MgGeSe2 (P-3m1, No. 164)
functional: DFT (r2SCAN)
r2SCAN gap without SOC: 1.13 eV

VRh2Cu (Fm-3m, No. 225)
functional: DFT (r2SCAN)
vanadium 3d occupation number per atom: 3.7
occupied V 3d band centre relative to EF: -2.88 eV
rhodium 4d occupation number per atom: 8.3
occupied Rh 4d band centre relative to EF: -3.32 eV
copper 3d occupation number per atom: 9.7
occupied Cu 3d band centre relative to EF: -2.79 eV

K3GaS3 (C2/m, No. 12)
functional: r2SCAN+rVV10
ΔEf: -1.33 eV per atom

Sr3TcO6 (P21/c, No. 14)
functional: DFT (r2SCAN)
saturation magnetic polarisation Js: 0.080 T
spin polarization of the density of states at the Fermi level: 100 %

Pd5Au2In (I4/mmm)
functional: DFT (r2SCAN)
real permittivity ε′ at 633 nm: -8.7
ε2 at 633 nm: 18

delta-Ti3Hg (Pm-3m, No. 221)
functional: DFT (r2SCAN)
mean net atomic charge of Ti from Bader analysis: 0.73 e
mean net atomic charge of Hg from Bader analysis: -2.19 e

BiMg2O2(PO4) (Pnma, No. 62)
functional: DFT (r2SCAN)
mean net atomic charge of Bi from Bader analysis: 1.91 e
mean net atomic charge of Mg from Bader analysis: 1.77 e
mean net atomic charge of P from Bader analysis: 3.89 e
mean net atomic charge of O from Bader analysis: -1.56 e

Mg2ZrIn4 (I4/mmm, No. 139)
functional: DFT (r2SCAN)
V/N: 24.1 Å³/atom

Li3LuS3 (R-3)
functional: DFT (r2SCAN)
electron effective mass for density of states calculations: 4.8 mₑ
effective DOS Nc (T = 300 K): 2.6e+20 per cm³
energy offset of the second conduction band from the first: 0.13 eV
hole effective mass mp*: 0.79 mₑ
density-of-states mass md* for holes: 1.1 mₑ
effective valence band density of states (300 K): 2.8e+19 per cm³

Dion–Jacobson layered perovskite CsSr2Nb3O10
functional: DFT (r2SCAN)
Sr quadrupolar coupling constant CQ (absolute value): 12.5 MHz
position of the highest-frequency peak in the strontium NQR spectrum: 2.09 MHz

praseodymium monobismuthide (P4/mmm, No. 123)
functional: r2SCAN+rVV10
reflectance at 450 nm: 52 %
reflectance at 550 nm: 50 %
reflectance at 633 nm: 49 %
reflectance at 650 nm: 49 %

CaGeSe2 (Pm, No. 6)
functional: hybrid DFT (HSE06)
calculated band gap: 1.14 eV